Simulation summary

[PBEsol] Al2Se2Te [I41md], -3% axial strain in the [100] direction: lowest zone-center optical phonon frequency (negative if imaginary) = 45.72 cm⁻¹, orientationally averaged electronic relative permittivity ε_r,∞ = 6.410, static refractive index n(0) averaged over directions = 2.532
[HSE06] ordered Hf0.75Ti0.25Ir [Imm2]: lowest zone-center optical phonon frequency (negative if imaginary) = 42.67 cm⁻¹
[PBEsol] Ca4TeSI2 [P2/m], at the lattice parameters of Ba4TeSI2: lowest zone-center optical phonon frequency (negative if imaginary) = -46.79 cm⁻¹
[PBEsol] NiAs-type CuSn, (10-10) plane strained biaxially by -1.2%: lowest zone-center optical phonon frequency (negative if imaginary) = 117.4 cm⁻¹